Calculated properties

1. IrBeB (Pnma): time-dependent r2SCAN main peak of electron energy loss by TDDFT 26.2 eV
2. W₅B₄C₃ (P6̄m2): time-dependent LDA main peak of electron energy loss by TDDFT 27.2 eV
3. Mo₂IrB₆ (Cmcm): time-dependent r2SCAN main peak of electron energy loss by TDDFT 26.0 eV
4. ordered W₀.₅Mo₀.₅B₄ (P6̄m2): time-dependent r2SCAN main peak of electron energy loss by TDDFT 26.1 eV
5. RuIrSi (Pnma): time-dependent r2SCAN main peak of electron energy loss by TDDFT 27.9 eV
6. Tc2N (P63/mmc): time-dependent LDA main peak of electron energy loss by TDDFT 29.7 eV
7. B8 beryllium sulfide: time-dependent r2SCAN main peak of electron energy loss by TDDFT 22.0 eV
8. LiAl5S8 (P-4): time-dependent LDA main peak of electron energy loss by TDDFT 18.4 eV
9. MgAl₂Si₂ (P3̄m1): time-dependent r2SCAN main peak of electron energy loss by TDDFT 15.3 eV
10. Re₃Os₄Pt (P6̄m2): time-dependent r2SCAN main peak of electron energy loss by TDDFT 30.5 eV
11. WRuOs (Cmcm): time-dependent LDA main peak of electron energy loss by TDDFT 28.5 eV
12. CoSi₃ (Im3̄): time-dependent r2SCAN main peak of electron energy loss by TDDFT 18.6 eV
13. GaAl3S6 (Pc): time-dependent r2SCAN main peak of electron energy loss by TDDFT 18.7 eV
14. OsTc₅N₃ (R3m): time-dependent r2SCAN main peak of electron energy loss by TDDFT 30.6 eV
15. NiIr₂ (Pnma): time-dependent r2SCAN main peak of electron energy loss by TDDFT 31.9 eV
16. RuAs (P63/mmc): time-dependent r2SCAN main peak of electron energy loss by TDDFT 23.7 eV
17. lanthanum monosulfide (LaS) (P6₃/mmc): time-dependent LDA main peak of electron energy loss by TDDFT 26.6 eV